Simulation summary

At the r2SCAN level, MgAu₁₄Ga (P4/mmm, #123) shows a ΔEf of -0.11 eV atom⁻¹.
According to HSE06, Tm2(CN2)3 (R-3c) has a ΔEf of -0.85 eV atom⁻¹.